Simulation summary

Crystal & Case & Theory & Au-N bond length to the leaving ligand in the reactant [angstrom] & Overall Wiberg-Mayer bond order between the leaving ligand and the rest of the complex & Relaxed bond stiffness (inverse compliance) of the bond being cleaved [N/m] & Total Bader charge of the departing ligand in the reactant complex [e] & non-ZPE-corrected dissociation energy to fragments in their unrelaxed geometries [kJ mol⁻¹] \\
\hline
the gas-phase reaction AuMe3(NCMe) → AuMe3 + MeCN & NCMe: acetonitrile & PBE0-D3(BJ) & 2.092 & 0.25 & 120 & 0.10 & 100 \\